Calculations on rocksalt NbC(100) surface with DFT (r2SCAN) yield an adsorption energy of whole H2O in r2SCAN of -0.58 eV.